Simulation summary

PET-OMat-S+D3(BJ) (machine-learned potential) predicts that MgHg3TeSe3 in Cm, #8 has a formation energy from the elements of -0.36 eV per atom. DFT-r2SCAN predicts that Zr2V3Cu in R-3m, #166 has a DOS near E_F (about ±0.2 eV) of 1.123 states/eV per atom. r2SCAN50 gives Hg2SeTe in P3m1, #156 a calculated direct band gap of 1.545 eV. r2SCAN+rVV10 gives Ni3Fe in I4/mmm, #139 (using the Ni3Al cell parameters) (remark: doubtful: the average over energy may be far from the value at the Fermi level itself, and can even change the other way) a DOS near E_F (about ±0.2 eV) of 0.880 states/eV per atom. DFT-PBEsol gives Co4ZnGaN2 in P-6m2, #187 a mean atomic volume of 9.9 Å³/atom. r2SCAN+rVV10 gives SrPtS2O in Cmcm, #63 an average electron effective mass of 0.59 m_0. DFT-PBEsol gives K2PbSnO4 in P-6m2, #187 an average electron effective mass of 0.62 m_0. rev-vdW-DF2 predicts that BiGaSe2Te in R3m, #160 (P = 8 GPa) has a DOS near E_F (about ±0.2 eV) of 0.252 states/eV per atom. DFT-HSE06 predicts that BaRhO6I in P312, #149 has a calculated direct band gap of 3.593 eV. DFT-HSE06 gives Hg2Cd4S3Se3 in P3m1, #156 (P = 2 GPa) a calculated band gap of 1.04 eV. DFT-PBEsol gives AgIn6Sn in P4/mmm a frequency of the lowest Γ-point optical mode (negative values denote imaginary frequencies) of 11.15 cm-1. DFT-PBEsol gives orthorhombic perovskite strontium zirconium oxide in Pnma, #62 ((100) biaxial strain, ε = +1%) an average electron effective mass of 0.67 m_0.